* YZrNbH3 (#129): DFT (r2SCAN) logarithmic mean energy of the phonons that couple in r2SCAN 17.2 meV, London penetration depth without defects in r2SCAN 61 nm, coherence length without defects in r2SCAN 100 nm, spread of the superconducting gap over the Fermi surface in r2SCAN 56 %, product of λ and the phonons' mean square energy in r2SCAN 670 meV², depairing current density without defects 27 MA/cm²
* Y2AlSi3 (#44): DFT (r2SCAN) logarithmic mean energy of the phonons that couple in r2SCAN 18.0 meV, London penetration depth without defects in r2SCAN 56 nm, coherence length without defects in r2SCAN 325 nm, spread of the superconducting gap over the Fermi surface in r2SCAN 25 %, product of λ and the phonons' mean square energy in r2SCAN 347 meV²
* CaLaBi (#139): DFT (r2SCAN) logarithmic mean energy of the phonons that couple in r2SCAN 8.6 meV, product of λ and the phonons' mean square energy in r2SCAN 28 meV²
* TiNbRu2 (#225): DFT (r2SCAN) logarithmic mean energy of the phonons that couple in r2SCAN 16.6 meV, London penetration depth without defects in r2SCAN 63 nm, coherence length without defects in r2SCAN 12 nm, spread of the superconducting gap over the Fermi surface in r2SCAN 29 %, product of λ and the phonons' mean square energy in r2SCAN 416 meV²
* spinel CuZr2S4: DFT (r2SCAN) logarithmic mean energy of the phonons that couple in r2SCAN 17.7 meV, London penetration depth without defects 75 nm, coherence length without defects in r2SCAN 334 nm, spread of the superconducting gap over the Fermi surface in r2SCAN 49 %, product of λ and the phonons' mean square energy in r2SCAN 259 meV²
* ReBe4Si (#216): DFT (r2SCAN) logarithmic mean energy of the phonons that couple in r2SCAN 28.9 meV, London penetration depth without defects in r2SCAN 52 nm, coherence length without defects in r2SCAN 48 nm, spread of the superconducting gap over the Fermi surface in r2SCAN 53 %, product of λ and the phonons' mean square energy in r2SCAN 1339 meV²
* LiCuSb (#216): DFT (r2SCAN) logarithmic mean energy of the phonons that couple in r2SCAN 15.1 meV, product of λ and the phonons' mean square energy in r2SCAN 143 meV²
* La2Au2Cd (#127): DFT (r2SCAN) logarithmic mean energy of the phonons that couple in r2SCAN 7.8 meV, London penetration depth without defects in r2SCAN 64 nm, coherence length without defects in r2SCAN 292 nm, spread of the superconducting gap over the Fermi surface in r2SCAN 33 %, product of λ and the phonons' mean square energy 50 meV²
* Tc2RhSi2 (#139): DFT (r2SCAN) logarithmic mean energy of the phonons that couple in r2SCAN 12.5 meV, London penetration depth without defects in r2SCAN 62 nm, coherence length without defects in r2SCAN 37 nm, spread of the superconducting gap over the Fermi surface in r2SCAN 45 %, product of λ and the phonons' mean square energy in r2SCAN 345 meV²
* SnNb2S4 (#166): DFT (r2SCAN) logarithmic mean energy of the phonons that couple in r2SCAN 15.2 meV, London penetration depth without defects 81 nm, coherence length without defects in r2SCAN 19 nm, spread of the superconducting gap over the Fermi surface in r2SCAN 49 %, product of λ and the phonons' mean square energy in r2SCAN 492 meV²
* La10Dy2Al3Sn (#6): DFT (r2SCAN) logarithmic mean energy of the phonons that couple in r2SCAN 5.7 meV, London penetration depth without defects in r2SCAN 147 nm, coherence length without defects 12 nm, spread of the superconducting gap over the Fermi surface in r2SCAN 31 %, product of λ and the phonons' mean square energy in r2SCAN 105 meV²
* Y5GaAl2Si7 (#187): DFT (r2SCAN) logarithmic mean energy of the phonons that couple in r2SCAN 15.2 meV, London penetration depth without defects in r2SCAN 64 nm, coherence length without defects in r2SCAN 77 nm, spread of the superconducting gap over the Fermi surface in r2SCAN 56 %, product of λ and the phonons' mean square energy in r2SCAN 406 meV²
* Nb2MoSi2 (#127): DFT (r2SCAN) logarithmic mean energy of the phonons that couple in r2SCAN 21.5 meV, London penetration depth without defects 64 nm, coherence length without defects in r2SCAN 158 nm, spread of the superconducting gap over the Fermi surface in r2SCAN 26 %, product of λ and the phonons' mean square energy in r2SCAN 346 meV²
* Na3PtH4 (#47): DFT (r2SCAN) logarithmic mean energy of the phonons that couple in r2SCAN 45.6 meV, product of λ and the phonons' mean square energy in r2SCAN 2349 meV²
* ordered Zr0.5Ti0.5N (#166): DFT (r2SCAN) logarithmic mean energy of the phonons that couple in r2SCAN 29.7 meV, London penetration depth without defects 36 nm, coherence length without defects in r2SCAN 43 nm, spread of the superconducting gap over the Fermi surface in r2SCAN 39 %, product of λ and the phonons' mean square energy in r2SCAN 1183 meV²
* C15 LuRh2: DFT (r2SCAN) logarithmic mean energy of the phonons that couple in r2SCAN 12.8 meV, product of λ and the phonons' mean square energy 82 meV²